{"formula": "Mg2HgZn2Se5", "sg": "R3m", "case": "+3% uniaxial strain along [11-20], other dimensions held", "xc": "HSE06", "remark": "without LO-TO splitting", "ω_max(Γ) [cm⁻¹]": 311}
{"formula": "Y2CoGe", "sg": "Amm2", "xc": "r2SCAN", "remark": "without LO-TO splitting", "ω_max(Γ) [cm⁻¹]": 221}
{"formula": "orthorhombic ScAg", "sg": "Cmcm, No. 63", "xc": "PBEsol", "remark": "without LO-TO splitting", "ω_max(Γ) [cm⁻¹]": 202}
{"formula": "orthorhombic tin(II) telluride", "sg": "Pnma, No. 62", "xc": "rVV10", "remark": "without LO-TO splitting", "ω_max(Γ) [cm⁻¹]": 132}